DFT results

formula, symmetry, case, method, remark, "first (lowest) phonon-scattering resonance frequency, from phase shifts, whether sharp or broad [THz]"
ZnInGaO4, R3m, "interstitial Al, ordered model, charge +3", r2SCAN + T-matrix, "not checked against measurements; the defect's scattering is probably a little low; a charged defect's resonance can depend on the cell's size; the real, disordered material conducts heat much less well", 1.6
3C-SiC, F-43m, "point defect Ta_{Si}, q = +1", HSE06 (partly with r2SCAN force constants) + T-matrix, "not checked against measurements; the defect's scattering is probably a little low; a charged defect's resonance can depend on the cell's size; from a small supercell, whose images affect the defect strongly", 4.0
rutile SnO2, P42/mnm, "Er on Sn's site, charge -1", r2SCAN + T-matrix, not checked against measurements; the defect's scattering is probably a little low; a charged defect's resonance can depend on the cell's size, 2.1
α-GaN, -, "point defect Au_{Ga}, charge state +1, 3 unpaired electrons", HSE06 (partly with r2SCAN force constants) + T-matrix, "not checked against measurements; the defect's scattering is probably a little low; a charged defect's resonance can depend on the cell's size; leaves out scattering by the defect's spin or reorientation; from a small supercell, whose images affect the defect strongly", 2.3